DFT results

[r2SCAN+D3(BJ)] TiSn3S5Se3 [P1], neutral Se vacancy (site 2 of 3), 24-atom cell, from the pure elements: defect formation energy = 1.59 eV